Formula	Space group	System	Functional	Remark	Result
SrCuGa$_2$Al	No. 119	Cd$_\text{Ga}$ defect, 1 in 10	DFT (PBEsol)	-	substitution energy 0.7 eV
CaScAu$_4$Al$_2$	No. 166	Sn$_\text{Al}$ defect, 1 in 8	r2SCAN meta-GGA	-	lattice constant a 4.563 Å; lattice constant c 25.88 Å; mean distance from the doped site to its 6 nearest neighbours 2.901 Å; change in volume per atom 1.031 %
NaAgC$_2$N$_2$	No. 166	Au$_\text{Ag}$ defect, 1 in 4	r2SCAN meta-GGA	-	lattice constant a 3.609 Å; lattice constant c 27.26 Å; mean distance from the doped site to its 2 nearest neighbours 1.975 Å; change in volume per atom -0.801 %
Pt$_2$CuZn	No. 139	-	r2SCAN meta-GGA	-	density of states within about 0.2 eV of the Fermi level 0.337 states/eV per atom; mean Fermi velocity 8.380 10⁵ m/s
Sb2OS2	Cmc21	(100) surface, 3.9 Å film	HSE06 hybrid DFT	doubtful: the cells may differ in a second way, such as a distortion that only some of them made, so their differences needn't come from the stated change	electron affinity 3.9 eV
Cd2Zn3Se5	R3m	(11-20) surface, 8.2 Å film	PET-MAD-S 1.6 (machine-learned potential)	-	surface energy 0.4 J/m²
Rb$_3$PtH$_5$	No. 127	neutral v$_\text{Rb}$ defect (8-fold site), 36-atom cell	r2SCAN meta-GGA	-	calculated widest gap near the Fermi level 3.222 eV; calculated gap between filled and empty levels 0.000 eV
TiMnFeCo	No. 216	-	DFT (PBEsol)	-	lowest optical phonon at the zone centre (negative if imaginary) 199.6 cm⁻¹
Mg$_3$Pb$_5$S$_8$	No. 38	Bi$_\text{Mg}$ defect (site 1 of 2), 1 in 6	PET-OMat-S (machine-learned potential)	-	substitution energy 2.3 eV
Sr$_3$CaZn$_2$	-	(110) film, about 8 Å thick, with Ba for the outermost Ca	DFT (PBEsol)	-	density of states within about 0.2 eV of the Fermi level 1.026 states/eV per atom
AgCu$_7$	No. 10	neutral v$_\text{Cu}$ defect (site 1 of 5), 32-atom cell	DFT (PBEsol)	-	density of states within about 0.4 eV of the Fermi level 0.295 states/eV per atom
Cs$_2$ZrO$_3$	No. 63	neutral v$_\text{Cs}$ defect, 36-atom cell, from the pure elements	AM05	doubtful: it includes the strain energy of another functional's geometry	formation energy 3.2 eV
Sc$_5$Ag$_4$In	No. 123	neutral v$_\text{Sc}$ defect (site 3 of 3), 40-atom cell	r2SCAN meta-GGA	doubtful: the result may have an error that comes from the set-up or the analysis	mean outward shift of the defect site's first shell of neighbours -0.054 Å
Fr2ZnF4	I4/mmm	O substituting for F (next to 1 Zn), 1 in 20	GAM	doubtful: it includes the strain energy of another functional's geometry	substitution energy 4.3 eV
Ga$_5$AlN$_5$P	No. 8	-	HSE06 hybrid DFT	-	formation energy -0.5 eV per atom
Ag$_5$Al$_2$	No. 166	-	DFT (PBEsol)	-	lowest optical phonon at the zone centre (negative if imaginary) 38.85 cm⁻¹